First-principles data

gaseous WH2F4⁻ (doublet, anion of: tetrafluorodihydridotungsten) was studied in ωB97X-D3(BJ), where its zero-point energy equals 0.630 eV, its smallest harmonic wavenumber equals 155 cm⁻¹ and its highest harmonic vibrational frequency equals 2044 cm⁻¹.
Substitutional Mg on the Ta site at a stacking fault on the (0001) plane in TaSi2 (space group P6222, No. 180) (rigid-body shift (1/6)[2-1-10]) was studied in r²SCAN, where its Bader charge of Mg at the site nearest the fault plane equals 1.64 e, its nearest-neighbor distance of Mg on the site nearest the fault plane equals 2.649 Å, its Q_Bader(Mg), far from the fault equals 1.64 e, its shortest interatomic distance to Mg at a site far from the fault equals 2.617 Å and its ΔV_rel at a site remote from the fault plane equals 2.8 Å³.
the aqueous reaction Si(NH2)3-N(SiH3)2 + H2PO4⁻ (Si–N scission, SiN_x cluster model) (plus 3 explicit H2O, etchant conc. 1 M, proceeding associatively) was studied in ωB97M-V/SMD//B3LYP-D4 (remark: this method missed its lab check), where its ΔE_el(separated reactants → reactant complex) equals -47.7 kJ/mol, its electronic energy of TS1 (Si–O bond formation) relative to the isolated reactants equals -38.2 kJ/mol, its electronic energy of INT1 (adduct) relative to the isolated reactants equals -91.9 kJ/mol, its relative electronic energy of TS2 (H transfer, separated reactants as zero) equals -39.4 kJ/mol, its E_el(INT2, adduct) − E_el(separated reactants) equals -60.0 kJ/mol and its electronic energy of TS3 (Si-N bond cleavage) relative to the separated reactants equals -51.2 kJ/mol.
The Si primary knock-on atom (PKA) in Si (space group Fd-3m, No. 227) (primary knock-on atom with 4 bonds to Si, directed along [1 -0.62 0.12], 43° from head-on with a bonded neighbor, aimed 1.0 Å wide of the Si atom 3.7 Å ahead, 144-atom system at 0 K) was studied in r²SCAN molecular dynamics, where its maximum kinetic energy of any atom other than the PKA at a recoil energy of 6.91 eV equals 2.7 eV, its maximum kinetic energy of any atom other than the PKA at a recoil energy of 8.29 eV equals 2.0 eV, its maximum kinetic energy of any atom other than the PKA at a recoil energy of 9.95 eV equals 2.2 eV, its maximum kinetic energy of any atom other than the PKA at a recoil energy of 11.9 eV equals 3.1 eV, its maximum kinetic energy of any atom other than the PKA at a recoil energy of 14.3 eV equals 3.0 eV and its maximum kinetic energy of any atom other than the PKA at a recoil energy of 15.7 eV equals 3.4 eV.
Within ωB97M-V//ωB97X-D3(BJ), gaseous IrOBr3⁺ (cation of: tribromooxoiridium) is found to have a multiplicity of the most stable spin state of 2.
Within harmonic transition-state theory on r²SCAN+rVV10//rev-vdW-DF2, the reaction Ti(N(CH3)2)2(NH)* → Ti(N(CH3)2)2* + NH* on N/Ti-terminated TiN(100) (remark: the same calculation in rev-vdW-DF2 missed its lab check on barriers) is found to have a log10 of the rate constant of the forward reaction in s⁻¹ at 200 °C of -14.9, a log10 of the rate constant of the forward reaction in s⁻¹ at 300 °C of -10.1, a log10 of the rate constant of the forward reaction in s⁻¹ at 400 °C of -6.7 and a log10 of the reverse rate coefficient in s⁻¹ per surface site at 300 °C, for unit coverages of the reacting species of 6.6.
Within r²SCAN-D4//rev-vdW-DF2, the crystal-to-vapor transition 1/2 W2Br8S2 → WBr4S (molecular crystal, space group P21/c, Z = 2 in the primitive cell) (remark: the same calculation in rev-vdW-DF2 missed its lab check on differences between like compounds) is found to have an electronic sublimation energy (no vibrational corrections) of 86.1 kJ/mol and a ΔH_sub(298 K) of 81.2 kJ/mol.
Within HSE, a P-on-O substitution (P_O) in quartz (SiO2) (space group P3221, No. 154) (total magnetic moment 0 μB for q = +3 and 1 μB for q = +2) (remark: it has rearranged away from the named sites; one charge is never the lowest (negative U); an unsure charge correction) is found to have a charge-state transition level (+3/+2) referenced to the VBM of 1.27 eV and a charge-state transition level (+3/+2) under the CBM of 6.56 eV.
the aqueous reaction between the HF2⁻ anion and Si(OH)3-H that breaks the Si–H bond (plus 3 explicit H2O, etchant conc. 1 M, proceeding associatively) was studied in r²SCAN-D4/SMD//B3LYP-D4 (remark: this method missed its lab check), where its Gibbs energy change ΔG for forming the prereaction complex from the separated reactants at 25 °C equals -3.6 kJ/mol, its first transition-state free energy with respect to infinitely separated reactants (silicon–fluorine bond formation and hydrogen transfer, 25 °C) equals 35.3 kJ/mol, its ΔG of the adduct intermediate with respect to the separate reactants at 25 °C equals 19.5 kJ/mol, its Gibbs free energy of TS2 (Si–H bond cleavage with H transfer) relative to the separated reactants at 25 °C equals 37.0 kJ/mol and its G(product complex) − G(separated reactants) at 25 °C equals -100.8 kJ/mol.
cyclo[CH(O)CHCHCHCHCH]* → CHCHCHCHCHCHO* on Rh(111) was studied in rev-vdW-DF2, where its d(C–C) at the saddle point for the bond being cleaved equals 1.98 Å, its modulus of the imaginary harmonic frequency of the transition structure on a rigid slab equals 421 cm⁻¹, its net Bader charge on the adsorbate in the activated complex equals -0.58 e and its zero-point energy correction to the forward activation energy equals -0.10 eV.
The Si-O pair (Si_N–O_i) in beta-Si3N4 (space group P63/m, No. 176) (charge -1, on the N site with 3 Si at 1.73 to 1.74 Å, atom: Si with 1 O at 1.64 Å and 3 Si at 2.13 to 2.14 Å, part of the defect) was studied in r²SCAN ΔSCF (remark: such values missed their lab check; the frozen core may make Si's shifts 10 to 20% too large), where its Si 2p core-level shift (CLS) referenced to the ideal bulk crystal equals -4.17 eV, its Si 2p BE shift due to initial-state effects, relative to the perfect lattice equals -3.73 eV and its final-state contribution to the Si 2p core-level shift relative to the perfect crystal equals -0.44 eV.
the elementary step Si3H8* → SiH3SiHSiH3* + H* on the Si termination of tetragonal MoSi2(112) at 12.1 nm⁻² O precoverage (lateral cell area: 1.24 nm²) was studied in harmonic transition-state theory on r²SCAN+rVV10//rev-vdW-DF2 (remark: the same calculation in rev-vdW-DF2 missed its lab check on clean surfaces' barriers; the surface itself rearranges; the layer has a lower arrangement that the search missed; may include a further rebuilding of the surface), where its log10 of the rate constant of the forward reaction in s⁻¹ at 200 °C equals 0.6, its log10 of the rate constant of the forward reaction in s⁻¹ at 300 °C equals 2.7, its log10 of the rate constant of the forward reaction in s⁻¹ at 400 °C equals 4.2 and its log10 of the reverse rate coefficient in s⁻¹ per surface site at 300 °C, for unit coverages of the reacting species equals -0.9.